Simulation summary

Calculations on a surface Hf atom (bonded to 6 O, and to Cl of the adsorbate; 1.8 Å below the adsorbate-free surface's top heavy atom; one of 2 alike) beside the adsorbed product of the step O-H* + ZrCl4 → O-ZrCl3* + HCl on hydroxylated m-HfO2(-111) with terminal and bridging OH coverages of 2.3 and 2.3 nm⁻² (surface concentration Γ = 0.76 nm⁻²) with r2SCAN+rVV10 (remark: the product may have lower forms) yield a smallest bond length d(Hf–O) of 2.06 angstrom, a longest Hf–O bond length of 2.29 angstrom and a substrate–adsorbate bond distance d(Hf–Cl) of 2.71 angstrom.